We ran r2SCAN+U+rVV10 on Cr2Ru2O11 (space group R32, no. 155) and found that its shear modulus is 33 GPa and its modulus of elasticity is 75 GPa.